| Crystal | Space group | Theory | Magnetic moment [Bohr magnetons per atom] |
|---|---|---|---|
| Ta3Fe8Ga | P3m1 | r2SCAN meta-GGA | 1.31 |